Simulation summary

An O atom (bonded to 1 Ga and 2 Zn; 3.40 Å from the defect) at interstitial H (charge -1; as H on metal; nearest metals Zn at 1.7 Å, Zn at 1.8 Å, Ga at 3.3 Å, In at 3.5 Å and In at 3.6 Å) in InGaZnO4 (amorphous, low density, 5.24 g/cm³) was studied in HSE06 on r2SCAN geometries (remark: such values missed their lab check; a learned potential made the glass; usually not the lowest form at this charge; includes a lasting rearrangement of the glass), where its quadrupole coupling C_Q of ¹⁷O equals 4.43 MHz.